DFT results

With HSE, we obtain for the (110) face of PtNiSb4 (P2/m, no. 10) (6.3 Å thick) an electron affinity of 4.43 eV.

Calculations on the (100) face of SrBe2N2 (I4/mcm, no. 140) (11.2 Å thick) with PBEsol+D3(BJ) yield an electron affinity of 3.09 eV.

Calculations on the (010) face of SrScAgSeTe2 (Cmcm, no. 63) (14.1 Å thick) with GGA-PBEsol yield an electron affinity of 2.38 eV.

Calculations on the (11-20) face of Ba2AuCuAs2 (P-6m2, no. 187) (6.6 Å thick) with GGA-PBEsol yield an electron affinity of 3.48 eV.

Calculations on the (11-20) face of BaZnOS (barium zinc oxysulfide) (P3m1, no. 156) (6.0 Å thick) with r²SCAN yield an electron affinity of 1.69 eV.

With LDA+U, we obtain for the (0001) face of MgMn2F6 (R-3, no. 148) (10.1 Å thick) an electron affinity of 3.85 eV.

Calculations on the (100) face of HgZn2S2Te (Imm2, no. 44) (4.0 Å thick) with GGA-PBEsol yield an electron affinity of 3.59 eV.

With PBEsol+D3(BJ), we obtain for the (010) face of KCl2 (C2/m, no. 12) (8.7 Å thick) an electron affinity of 3.70 eV.

Calculations on the (010) face of TlGeI3 (Pnma, no. 62) (8.6 Å thick) with sX-LDA yield an electron affinity of 3.43 eV.

Calculations on the (100) face of Rb2KTcO4 (I-4, no. 82) (12.7 Å thick) with HSE yield an electron affinity of 1.92 eV.

Calculations on the (11-20) face of Cd4SnS4Se (R3m, no. 160) (7.8 Å thick) with r²SCAN yield an electron affinity of 4.24 eV.

With r²SCAN+D3(BJ), we obtain for the (010) face of CdZn4S3Te2 (Imm2, no. 44) (6.1 Å thick) an electron affinity of 3.75 eV.

Calculations on the (001) face of Pb3Sn2SeTe4 (I4/mmm, no. 139) (15.8 Å thick) with DFT-LDA yield an electron affinity of 4.09 eV.

With DFT-LDA, we obtain for an atomically thin sheet of PtSnMoS6 (P312, no. 149) (N = 3 layers) an electron affinity of 5.86 eV.

With HISS, we obtain for a neutral In-on-Ga antisite defect (site 1 of 5) in a sheet of InGa5TeSe5 (36-atom host supercell) (remark: doubtful) an electron affinity of 3.52 eV.

Calculations on the (100) face of Sn3Ge2Si (I-4m2, no. 119) (H-capped slab of thickness 6.5 Å) with r²SCAN yield an electron affinity of 3.40 eV.